Simulation summary

Within SevenNet-0 (machine-learned potential), cesium barium cadmium selenide (Cs$_{2}$BaCd$_{2}$Se$_{4}$) (C2/m) is found to have an energy of formation of -1.2 eV per atom. ScPtCuSn intermetallic (F$\bar{4}$3m) was studied in LAK, where its energy of formation equals -0.7 eV per atom.